First-principles data

At the revTPSS level, TiAl3Ir4Co16 (space group P-43m) (remark: doubtful: it includes the strain energy of another functional's geometry) shows a ΔH_mix relative to TiIrCo4 (F-43m) and AlIrCo4 (F-43m) of -0.085 meV/atom. According to TM, TiAlIr2Co8 (space group P-4m2, No. 115) (remark: doubtful: it includes the strain energy of another functional's geometry) has a ΔH_mix relative to TiIrCo4 (F-43m) and AlIrCo4 (F-43m) of -0.262 meV/atom.